Calculated properties

GGA-PBEsol run on LuPd₃Au (P1), P1 ordering, 44% unlike pairs finished: mean density of states in a window of roughly ±0.4 eV centred on E_F = 0.538 states/eV per atom, relative energy vs. Cm ordering = 5.392 meV per atom
HSE run on Co₃FeSe₄S₄ (C2/m) finished: net magnetization = 0.15 μB per atom